Calculated properties

When TaNb3P4 (space group Pm) is calculated with GGA-PBE, the lowest optical phonon at the zone centre (negative if imaginary) is 71.21 cm⁻¹.
We ran MACE-MPA-0+D3(BJ) (machine-learned potential) on Hg3Zn5O8 (space group Pm) and found that its formation energy is -1.09 eV/atom.
We ran LDA on calcite-type gallium borate ((10-10) in-plane biaxial strain of +3%, no out-of-plane cell relaxation) and found that its mean electron effective mass is 0.54 m_e.
When C3NTi4 (space group Pm-3m, no. 221) (with the lattice vectors of Hf4C3N) is calculated with GGA-PBE, the bulk modulus is 95 GPa.